ordered MoS₁.₅Te₀.₅ [P3m1] by HSEsol → calculated band gap E_g 0.66 eV
2H-tantalum disulfide [P6₃/mmc], 3 GPa by PBE+D3(BJ) → calculated band gap E_g 0.00 eV
Cu₄OS [P-43m] by GW (G0W0 from LDA) → calculated band gap E_g 1.74 eV
ordered LiTa₀.₅Nb₀.₅O₃ [P4/m] by HSE06@PBE → calculated band gap E_g 3.92 eV